* tetragonal AgAu9In2 [P4/mmm], neutral Ag_Au center (site 3 of 4), supercell size: 24 atoms: HSE density of electronic states g(E) within roughly 0.4 eV on either side of the Fermi level 0.257 states/eV per atom
* C15 Cr2Nb [Fd-3m], Sc_Nb center, 1 in every 8 substituted: HSEsol density of electronic states g(E) within roughly 0.4 eV on either side of the Fermi level 0.527 states/eV per atom
* tetragonal InPd2Zn [P4/mmm], neutral In_Pd center, supercell size: 32 atoms: r²SCAN density of electronic states g(E) within roughly 0.4 eV on either side of the Fermi level 0.334 states/eV per atom
* tetragonal CoPRh [P4/nmm]: r²SCAN density of electronic states g(E) within roughly 0.4 eV on either side of the Fermi level 0.785 states/eV per atom